{"formula": "magnesium cadmium zinc telluride MgCdZn₂Te₄", "sg": "R3m", "xc": "PBEsol", "elastic Debye temperature [K]": 191.4}
{"formula": "(001)-oriented theta-CuGa₂ surface", "case": "film thickness 17.3 Å", "xc": "HSE06", "remark": "doubtful: it includes the strain energy of another functional's geometry", "surface energy [J/m2]": 1.02}
{"formula": "SSnTe", "sg": "R3m", "xc": "r2SCAN+SOC", "density of states within about 0.4 eV of the Fermi level [states/eV per atom]": 0.226}
{"formula": "NiSb2O6", "sg": "P42/mnm", "xc": "PBEsol", "remark": "without LO-TO splitting", "highest zone-center phonon frequency [cm-1]": 741}
{"formula": "At₂Sn", "sg": "P6₃mc", "case": "two-dimensional (2D) nanosheet, 1 monolayer", "xc": "LDA (VWN)", "computed band gap [eV]": 1.46}
{"formula": "Bi₃La₈SeTe₄", "sg": "R3̄m", "case": "neutral selenium on the tellurium site (site 1 of 2), 32-site supercell, all Δμ = 0 relative to the elemental phases", "xc": "HSE06", "remark": "doubtful: it includes the strain energy of another functional's geometry", "formation energy [eV]": -0.24}
{"formula": "Ti3Ir2CuGaAl2", "sg": "Amm2", "case": "(010) surface, 18.6 Å film", "xc": "HSE06", "work function [eV]": 4.48}
{"formula": "Au6Ag5In", "sg": "Immm", "case": "(001) surface, 18.2 Å film", "xc": "HSEsol", "remark": "doubtful: it includes the strain energy of another functional's geometry", "surface energy [J/m2]": 1.18}
{"formula": "tungsten molybdenum vanadium oxide W₂MoVO₈", "sg": "Cmm2", "case": "(010) surface plane, film thickness 3.4 Å", "xc": "r²SCAN", "remark": "doubtful", "density of states within about 0.2 eV of the Fermi level [states/eV per atom]": 0.487, "spin polarisation near the Fermi level [%]": -22.73, "largest spin moment on one atom [μB]": 1.979}
{"formula": "Ni7Zn", "sg": "Fm-3m", "case": "neutral Zn-on-Ni antisite (next to 10 Ni and 2 Zn), 32-atom cell", "xc": "PBEsol", "mean outward shift of the defect site's first shell of neighbours [Å]": 0.022, "largest shift of a host atom [Å]": 0.038}
{"formula": "CSi", "sg": "Cm", "case": "substitutional phosphorus impurity at the silicon site (site 7 of 7), 7.14% P doping", "xc": "r²SCAN", "lattice constant a [Å]": 23.43, "lattice constant b [Å]": 2.975, "lattice constant c [Å]": 4.287, "mean distance from the doped site to its 4 nearest neighbours [Å]": 1.786, "change in volume per atom [%]": -0.456}
{"formula": "Pb3SnSe3Te", "sg": "Amm2", "case": "Na substituting for Pb (next to 4 Se and 2 Te), 1 in 12", "xc": "r2SCAN+SOC", "remark": "doubtful: it includes the strain energy of another functional's geometry", "substitution energy [eV]": -0.96}
{"formula": "(101̄0)-oriented Pb₆STe₅ surface", "sg": "P3̄m1", "case": "film thickness 7.8 Å", "xc": "HSE06", "computed band gap [eV]": 1.02}
{"formula": "intermetallic Zr₁₂PdIn₃", "sg": "P4/mmm", "xc": "r²SCAN", "density of states within about 0.4 eV of the Fermi level [states/eV per atom]": 0.977}
{"formula": "Ba2Mg4Te5S", "sg": "C2", "xc": "PBEsol", "energy of mixing from BaMg2S3 and BaMg2Te3 in the Immm structure [meV/atom]": 15.68}
{"formula": "MnS₄Sb₂", "sg": "P1̄", "xc": "PBEsol+DMFT", "remark": "not the ground state", "largest lasting moment of a d shell in the paramagnet [μB]": 4.783, "largest instantaneous moment of a d shell [μB]": 4.806}
{"formula": "intermetallic Rh₃NiZn₄", "sg": "P4/mmm", "xc": "r²SCAN", "density of states within about 0.4 eV of the Fermi level [states/eV per atom]": 0.546}
{"formula": "intermetallic Pt₈PdCu₂", "sg": "C2/m", "xc": "PBEsol", "lowest optical phonon at the zone centre (negative if imaginary) [cm⁻¹]": 79.73}
{"formula": "Ti3AlCu12", "sg": "Fmm2", "xc": "SOGGA", "remark": "doubtful: it includes the strain energy of another functional's geometry", "formation energy [eV/atom]": -0.11}
{"formula": "intermetallic Cr₂FeAl", "sg": "F4̄3m", "xc": "WC", "remark": "doubtful: it includes the strain energy of another functional's geometry", "formation energy [eV/atom]": -0.04}
{"formula": "PtPdTe3Se", "case": "neutral Te vacancy (site 1 of 3) in a sheet, 24-atom cell, from the pure elements", "xc": "vdW-DF-cx", "remark": "doubtful: it includes the strain energy of another functional's geometry", "formation energy [eV]": 1.53}
{"formula": "yttrium hafnium nitride Y₂Hf₂N₃", "sg": "C2/m", "case": "(010) surface plane, film thickness 6.7 Å", "xc": "HISS", "work function [eV]": 2.96}
{"formula": "intermetallic Pt₅AlSn", "sg": "P4/mmm", "xc": "LDA", "density of states within about 0.4 eV of the Fermi level [states/eV per atom]": 0.520}
{"formula": "Ge2As2Te5", "sg": "P-3m1", "case": "Nb substituting for As, 1 in 8", "xc": "LDA", "net spin moment of the cell [μB]": 1.931, "largest spin moment on one atom [μB]": 1.024}
{"formula": "Zr6CoSe2", "sg": "P31m", "case": "neutral Co-on-Zr antisite (14-fold site), 27-atom cell", "xc": "LDA", "density of states within about 0.4 eV of the Fermi level [states/eV per atom]": 0.801, "spin polarisation near the Fermi level [%]": -6.97, "net spin moment of the cell [μB]": 1.212, "largest spin moment on one atom [μB]": 1.252}
{"formula": "palladium nickel boride PdNi₂B", "sg": "Cmcm", "case": "(001) surface plane, film thickness 13.3 Å", "xc": "optB88-vdW", "work function [eV]": 3.89}
{"formula": "S₃Sb₂Sc₂Se₃", "sg": "R3m", "case": "substitutional chlorine impurity at the sulfur site (site 1 of 3), 1-in-12 replacement", "xc": "r2SCAN+D3(BJ)", "substitution energy [eV]": 0.08}
{"formula": "potassium lanthanum iron oxide KLaFe₂O₆", "sg": "P4/mmm", "case": "substitutional cobalt impurity at the iron site, 1-in-8 replacement", "xc": "HSE06", "density of states within about 0.4 eV of the Fermi level [states/eV per atom]": 0.076, "spin polarisation near the Fermi level [%]": 99.33, "net spin moment of the cell [μB]": 29, "largest spin moment on one atom [μB]": 3.622}
{"formula": "(100)-oriented intermetallic TiNbMo₄ surface", "sg": "Cmmm", "case": "film thickness 8.9 Å", "xc": "LDA", "remark": "doubtful: it includes the strain energy of another functional's geometry", "surface energy [J/m2]": 2.97}
{"formula": "Au6Si", "sg": "R-3", "xc": "HSE06", "density of states within about 0.4 eV of the Fermi level [states/eV per atom]": 0.236}
{"formula": "yttrium cobalt gallium germanide Y₂Co₄GaGe₃", "sg": "P4̄m2", "xc": "r²SCAN", "lattice constant a [Å]": 3.984, "lattice constant c [Å]": 9.751}
{"formula": "potassium sodium bismuth antimonide K₆Na₆BiSb₃", "sg": "Cm", "xc": "PBEsol", "remark": "doubtful: the gap is so narrow that the bands may be inverted", "mean electron effective mass [m_e]": 0.07}